{"compound": "delafossite CuAlO₂", "space_group": "R3̄m", "system": "Ti_Al center, 1 in 16", "method": "HISS", "computed energy separation between the highest filled and lowest empty states [eV]": 3.698, "net magnetic moment of the simulation cell (spin only) [μB]": 1, "largest atomic spin magnetic moment [μB]": 0.777}